| compound | case | theory | remark | E_t − E_v (+1/0), 4H-SiC [eV] |
|---|---|---|---|---|
| hydrogen at an interstitial site near the interface of nitrided SiO2 with the polar basal faces of 4H-SiC | 1.0 Å into the 4H-SiC from interface 1, the Si face, (0001), of 4H-SiC against nitrided SiO2, bonded to 1 C + 1 Si at charge +1, bonded to 2 Si at charge -1 | DFT-r2SCAN | one site in one model; a metastable level in HSE06; the same calculation in HSE06 missed its lab check | 1.77 |